vanadium at the (11-21)[1-100] symmetric tilt grain boundary in hcp ruthenium (substituting for Ru 1.9 Å from the boundary plane, one solute atom per 0.84 nm²) was studied in r2SCAN (remark: this method missed its lab check), where its impurity segregation energy with respect to the substitutional position in bulk Ru (negative = attractive) equals -0.19 eV.
Within r2SCAN, a self-supporting film (orientation (001), thickness 3.12 nm) of WSi2 (I4/mmm, No. 139) (24 atomic layers, both faces Si-terminated and cut 1.29 Å above the next W layer, 300 K, current along [110]) (remark: not checked against measurements) is found to have a G_ball/W (ΔE_F = -0.2 eV) of 11.2 G₀/nm, a G_ball/W (ΔE_F = -0.1 eV) of 8.23 G₀/nm, a G_ball/W (ΔE_F = +0.1 eV) of 8.48 G₀/nm and a G_ball/W (ΔE_F = +0.2 eV) of 9.13 G₀/nm.
Within rev-vdW-DF2//r2SCAN+rVV10, the ligand transfer F* + AlCl(CH3)2 → Cl* + AlF(CH3)2, which hands Cl to a top Hf atom (originally bonded to 5 F and 3 O; already with 1 Cl in place of as many F) on fluorinated m-HfO2(-111) with 18.3 F/nm² (1.31 nm² cell) (remark: not checked against measurements; the starting surface has a lower form; the surface is metastable, as it has a lower form) is found to have an energy of the most stable bound configuration located relative to reactants at infinite separation of -1.57 eV.
Within DD-PBE0 on HSE06 geometries, the carbon-iron pair (C_O–Fe_Ga) in β-Ga2O3 (C2/m, No. 12) (charge +3, spin 2, on the Ga site with 6 O at a mean 2.00 Å and the O site with 3 Ga at a mean 1.87 Å, about Cs symmetry, nucleus: Ga with 5 O at 1.88 to 2.03 Å, 3.52 Å from the atom with the most spin, mean of 2 alike) is found to have a nuclear quadrupole coupling constant (NQCC) of gallium-69 of 21.8 MHz and a net spin within the atom's Voronoi cell of 0.003 electrons.
A niobium-for-indium substitution in InAlP2 (P-4m2, No. 115) was studied in r2SCAN with HSE06 band edges (remark: less sure for a partly filled d or f shell; a charge may not be stable), where its double donor level (+2/+1) above E_v equals 0.26 eV, its double donor level (+2/+1) below E_c equals 2.00 eV, its acceptor level (0/-1) above E_v equals 2.20 eV and its acceptor level (0/-1) below E_c equals 0.06 eV.
Within r2SCAN, the bound He–vacancy pair, with the vacancy on the Al site, in Ti2AlC (P63/mmc, No. 194) (remark: not checked against measurements) is found to have a log10 of the vacancy-to-host-atom ratio at which half of the helium is trapped at 100 °C of -25.4, a log10 of the vacancy-to-host-atom ratio at which half of the helium is trapped at 400 °C of -14.4 and a log10 of the vacancy-to-host-atom ratio at which half of the helium is trapped at 800 °C of -9.4.
CCTBA/clean Rh(111) (coverage 1.01 per nm², intact) was studied in r2SCAN+rVV10 (remark: this method missed its lab check; partly dissociated, with a bond stretched by over 18%; at best metastable, as a reacted form is lower in r2SCAN+rVV10), where its adsorption energy (negative if bound) equals -6.64 eV.
Within r2SCAN+rVV10, 5-atom Nb nucleus on an Ir(111) substrate (lowest heaped or upright form) (remark: the program warned about an electronic state) is found to have a smallest Nb-Nb separation within the cluster of 2.62 Å, a minimum distance to surface Ir atoms of 2.52 Å, a total Bader charge of the cluster of 3.32 e, a total Hirshfeld spin moment of the cluster of 0.0 μ_B and a cluster adhesion energy referenced to the unrelaxed gas-phase cluster in its supported shape (positive means bound) of 19.18 eV.
Within r2SCAN+rVV10, a wurtzite AlN(0001) capacitor with short-circuited Pt(111) electrodes (8 cation planes thick, fcc Pt strained to fit the film, abrupt single-domain model, with 1/3 H added for each outermost cation at its top interface, polarized away from the top interface) (remark: not checked against measurements; an electrode reconstructed) is found to have a zero-field P_z of the mid-film structure (layered hexagonal reference) of 135.6 μC/cm2, an electric displacement field at the center of the film of 135.9 μC/cm2 and a through-thickness strain in the middle of the film relative to bulk strained to the same in-plane lattice of 0.0 %.
Within r2SCAN, Mn on Ti's site in anatase TiO2 (I41/amd) (net spin 3 μB at charge 0 and 4 μB at charge -1) (remark: the host also self-traps holes; such barriers missed their lab check, and real ones can be far lower) is found to have a classical h⁺ capture barrier (CCD curve crossing, q_initial = -1) of 0.46 eV.
O-adsorbed GaAs(110) (θ = 17.7 O/nm², initially adsorbate-free surface) (1.35 nm² cell) was studied in HSE06//r2SCAN+rVV10 (remark: a rebuilt layer, which a real surface needn't reach; r2SCAN+rVV10 missed its lab check on level shifts), where its valence band maximum of the slab's upper half relative to vacuum equals -6.17 eV and its vacuum-referenced CBM projected on the upper half of the slab equals -3.71 eV.
Within r2SCAN, a platinum-for-scandium substitution in cubic Sc2O3 (Ia-3, No. 206) (on the 24d site with 6 O neighbours at a mean 2.12 Å) (remark: the spin is unsure) is found to have an unpaired electron count at charge +2 of 1, an unpaired electron count at charge +1 of 0.0, an unpaired electron count at charge 0 of 1, an unpaired electron count at charge -1 of 0.0, an unpaired electron count at charge -3 of 0.0 and a local magnetic moment on the Pt atom in charge state +2, within its PAW sphere of 0.42 μ_B.
thermal ALD MoSi2 from MoCl4 + SiH4 + H2 (in that order) on Mo/Si-terminated tetragonal MoSi2(110) (doses: 10 Pa for 2 s then 100 Pa for 10 s then 100 Pa for 10 s, with 5 s purges) was studied in a mean-field microkinetic model on rev-vdW-DF2 (worse than guessing on published processes) (remark: this model missed its lab check; self-limited growth; the amount may depend on the film's assumed reach), where its net GPC (Mo, 300 °C) equals 17 atoms/nm², its net GPC (Si, 300 °C) equals 35 atoms/nm², its net GPC (Mo, 400 °C) equals 27 atoms/nm² and its net GPC (Si, 400 °C) equals 53 atoms/nm².
The etch step (*N)2TiF2 + HCl(g) → (*N)TiClF2 + *NH (HCl breaking the Ti-N back bond; once the site has reacted with 1 HF; Ti in place of the reacting Si atom; the site also has a dative bond to *NH2) on NH2/NH-terminated β-Si3N4(0001) (6.0 NH2/nm², 6.0 NH/nm²) (1.50 nm² cell) was studied in r2SCAN+rVV10, where its outward dipole difference per cell, μ_final − μ_initial, between the surfaces after and before the step, with any gaseous product desorbed equals -0.40 e Å.
the gas-phase abstraction Ru(acac)2(CO)2 + OH → Ru(CH3C(O)CHC(CH2)O)(acac)(CO)2 + H2O (acac: acetylacetonate) was studied in PW6B95-D3(BJ)//ωB97X-D3(BJ) (remark: the same calculation in ωB97M-V missed its lab check on transition metals' reaction enthalpies), where its enthalpy change from reactants to products at 298 K equals -98.3 kJ/mol.
Within optB88-vdW//rev-vdW-DF2, Ni(cyclo[CCHCHCHCH])(NO) adsorbed on Al-terminated NiAl(100) (remark: the same calculation in rev-vdW-DF2 missed its lab check; an adsorbate's ring lies on the surface, and has nearly left its metal; some starts fell apart, so it may be short-lived) is found to have a formation energy w.r.t. Ni(s) + CH4(g) + NH3(g) + H2O(g) + H2(g) of 5.35 eV.
an O vacancy near the interface of Al2O3 on As-terminated GaAs(001) (2.5 Å into the amorphous Al2O3 from interface 1, the upper As-terminated (001) face of GaAs against Al2O3, total charge +1, reaction: H in the O vacancy → the vacancy + H on a nearby anion) was studied in r2SCAN (remark: one path at one site in one model; the products have a lower arrangement; only H's modes are counted; not checked against measurements), where its ZPE correction to the forward barrier (H) equals -0.054 eV, its zero-point energy contribution to the forward reaction barrier for deuterium equals -0.038 eV, its zero-point energy correction to the reverse barrier for hydrogen equals -0.134 eV, its change in reverse barrier height due to zero-point energy, D case equals -0.095 eV, its ΔE_ZPE (reaction, H) equals 0.080 eV and its zero-point energy correction to the reaction energy, with deuterium equals 0.056 eV.
The band of the rock of CH3 bonded to N (the 2nd highest in wavenumber of 3 such; 3 modes per cell) at the reacting site after the step O-H* + Hf(NMe2)4 → O-Hf(NMe2)3* + HNMe2 on MgO(111) bearing 13.1 bridging OH per nm² (0.9 nm² cell) was studied in rev-vdW-DF2 (remark: not checked against measurements; the product may have lower forms), where its IR intensity per cell with the field normal to the surface equals 6.2 km/mol.
Within HSE06 (relaxed in HSE06), an O vacancy in amorphous In-Ga-Zn oxide (In:Ga:Zn = 10:1:1) (177-atom sample no. 1) (remark: a learned potential made the glass; not checked against measurements; the highest saddle's energy is only estimated; a lower path may be missing) is found to have a long-range diffusion barrier relative to the most stable site, q = +2 of 1.77 eV.
Within r2SCAN, a palladium-for-zirconium substitution in m-ZrO2 (net spin 0 μB at charge 0 and 1 μB at charge -1) (remark: such barriers missed their lab check, and real ones can be far lower) is found to have a Marcus barrier for electron capture in charge state 0 of 0.42 eV.
Within transition-state theory with Eckart tunneling on ωB97M-V//ωB97X-D3(BJ), the gas-phase oxidative addition of HCl to the rhodium complex Rh(hfac)(CO), yielding RhH(hfac)Cl(CO) (hfac: hexafluoroacetylacetonate) (remark: this method missed its lab check on rates; in ωB97M-V at 300 °C it's limited by collisions, so only an upper bound; overstated, as the saddle lies below the reactants; may be far slower at low pressure) is found to have a log10 per-collision reaction probability (HPL, 100 °C) of 0.0, a log10 per-collision reaction probability (HPL, 200 °C) of 0.0, a log10 per-collision reaction probability (HPL, 300 °C) of 0.0 and a log10 per-collision reaction probability (HPL, 400 °C) of -0.1.
the formation of Zn(C2H5)* and C2H5* from Zn(C2H5)2* on the (110) facet of Mo already carrying 3.6 C2H5* per nm² (1.12 nm² cell) was studied in RPBE//rev-vdW-DF2 (remark: the layer rearranges into a higher form than its reference, and a lower one may exist; an adsorbed state may be short-lived; the reactant is unbound in this method, so this means little; the top lies below the separated reactants or products), where its activation energy from the adsorbed reactant equals -0.02 eV.
An O atom (bonded to 2 In and 2 Ga at 1.82 to 2.29 Å) in amorphous In-Ga oxide (In:Ga = 1:2) (defect-free, quenched sample 6) was studied in LAK on r2SCAN geometries (remark: such values missed their lab check; a learned potential made the glass), where its C_Q(¹⁷O) equals -2.23 MHz.
Within r2SCAN+rVV10//rev-vdW-DF2, the surface reaction Pt(cyclo[C(CH2)CHCHCHCH])_ads → Pt_ads + cyclo[C(CH2)CHCHCHCH]_ads on Pt(111) (remark: this method puts whole depositions too far uphill; an adsorbate's ring lies on the surface, and has nearly left its metal) is found to have a reaction energy at infinite separation of the adsorbed species of -0.19 eV.
A C atom (bonded to 2 H, C and Zn; one of 2 alike) of intact adsorbed ZnEt2 on OH-terminated amorphous InGaZnO4 (6.9 OH nm⁻²) (coverage 0.43 per nm²) was studied in r2SCAN on r2SCAN+rVV10 geometries (remark: one small patch, and a learned potential made the glass; the surface is metastable, as it has a lower form), where its ground-state q_Bader(C) equals -0.32 e, its q_Bader(C) with the core hole (hole charge included) equals -1.11 e, its number of electrons gained by the adsorbate on core-hole formation from Bader analysis, which overestimates the charge transfer equals 0.12 and its CLS_max − CLS_min for C 1s over like atoms (initial state) equals 0.09 eV.
the splitting of an adsorbed Si2Cl6 molecule into 2 SiCl3 adspecies on Co/Si-terminated CoSi2(110) was studied in RPBE//rev-vdW-DF2 (remark: DFT didn't follow the whole path), where its E_TS relative to the gas-phase reactant equals 1.28 eV.
wurtzite GaN with Be on 25% of the cation sites and Zr on 25% of the cation sites (stress-free, one quasi-random Ga24Be12Zr12N48 cell) was studied in r2SCAN (remark: not checked against measurements), where its squared thickness-mode coupling factor k_t² equals 6.5 %.
Within HSE06 on r2SCAN+rVV10 geometries, antipolar orthorhombic (Pbca) ZrO2 doped with 6.25 cat.% Na, charge-compensated by oxygen vacancies on 4.69% of the O sites (stress-free, one quasi-random Zr30Na2O61 cell) (remark: not checked against measurements) is found to have a total energy relative to the ferroelectric orthorhombic phase (Pca21) of -19.2 meV per formula unit.
Within HSE06, O interstitial near the amorphous Al2O3/amorphous InGaZn4O7 interface (6.4 Å into the amorphous InGaZn4O7 from interface 2, bonded to 3 In at charge 0, bonded to 3 In at charge -2) (remark: one site in one model; shallow levels aren't counted; includes a wider rearrangement of the stack; the defect moves or rebonds away from this site; its depth differs with its charge) is found to have an equilibrium charge state for E_F = E_VBM of a-InGaZn4O7 of 0.00 e and a stable defect charge for the Fermi level at the bottom of the conduction band of amorphous InGaZn4O7 of -2 e.
Within r2SCAN, an O atom (bonded to 1 In and 3 Zn; 3.66 Å from the defect) at interstitial H (charge -1; as a hydroxyl; nearest metals Zn at 2.3 Å, Zn at 2.5 Å, Zn at 2.5 Å, Zn at 2.5 Å and In at 2.8 Å) in amorphous indium zinc oxide with an atomic In:Zn ratio of 1:5 (remark: such values missed their lab check; a learned potential made the glass; it may ionize in a larger cell; metals trap two of the electrons, and in HSE06 such forms are almost never as stable as charge +1; includes a lasting rearrangement of the glass) is found to have a C_Q(¹⁷O) of -2.57 MHz and a quadrupolar asymmetry of 0.33.
A carbon-for-zinc substitution in ZnSe (neutral, 1e20 defects/cm³) was studied in PBEsol (partly with r2SCAN force constants) + T-matrix and Boltzmann transport (remark: the same calculation in r2SCAN missed its lab check; from a small supercell, whose images affect the defect strongly), where its mean defect scattering rate of 0.5 THz phonons equals 0.43 ns⁻¹, its mean defect scattering rate of 1 THz phonons equals 14 ns⁻¹, its mean defect scattering rate of 1.5 THz phonons equals 75 ns⁻¹, its mean defect scattering rate of 2 THz phonons equals 38 ns⁻¹ and its mean defect scattering rate of 3 THz phonons equals 41 ns⁻¹.
Within r2SCAN with semicore states, a Zn atom (bonded to 4 O at 1.95 to 2.05 Å) in amorphous In-Zn oxide (In:Zn = 1:3) (defect-free, quenched sample 6) (remark: such values missed their lab check; a learned potential made the glass) is found to have a ⁶⁷Zn quadrupolar coupling constant C_Q of 19.3 MHz.